Sr6AgIn [No. 139]; OFR2; density of states N(E) averaged over approximately EF ± 0.2 eV 1.042 states/eV per atom
Mn2Cr3AlS8 [R-3m]; LDA; magnetic moment 0.07 μB per atom
Mg2Zn4Se5Te [Cm], +1% biaxial strain in the (100) plane; PET-OMAD-S (machine-learned potential); average volume per atom 24.9 Å³/atom
Sc2VAsO8 [No. 38]; RPA@r2SCAN; E_f -2.77 eV per atom
VWGe [No. 129]; PET-OMat-S (machine-learned potential); minimum optical phonon frequency ω_min at the Γ point (imaginary modes negative) 97.90 cm⁻¹
Nb4Ru5Cu [No. 12]; HSE06; density of states N(E) averaged over approximately EF ± 0.2 eV 0.293 states/eV per atom
TaTiW2 [No. 123]; EAM (force field); ΔE relative to the Fm-3m configuration -33.42 meV/atom
UCuGe [No. 187]; optPBE-vdW; density of states N(E) averaged over approximately EF ± 0.2 eV 2.284 states/eV per atom; mean magnitude of the group velocity on the Fermi surface 0.770 10⁵ m/s; spin polarisation in the vicinity of the Fermi level 81.65 %; largest single-site spin moment (m_max) 2.394 Bohr magnetons
orthorhombic MgSiN2 [Pna21], +1.6% uniaxial strain along [001]; PBEsol; hole conductivity effective mass (directional harmonic mean) 1.443 m₀; total energy per atom referenced to zero strain 2.296 meV/atom; stress along the uniaxial loading direction (positive for tension) 4.476 GPa
C7H8O2Te [P-1]; rVV10; average volume per atom 10.6 Å³/atom
Pt3Ni [No. 123], uniaxial strain ε = +1.6% along [001]; AM05; density of states N(E) averaged over approximately EF ± 0.2 eV 1.563 states/eV per atom; mean magnitude of the group velocity on the Fermi surface 3.181 10⁵ m/s; spin polarisation in the vicinity of the Fermi level -26.18 %; largest single-site spin moment (m_max) 0.764 Bohr magnetons
MnFe3Ni12 [No. 123]; MEAM (force field); minimum optical phonon frequency ω_min at the Γ point (imaginary modes negative) 79.92 cm⁻¹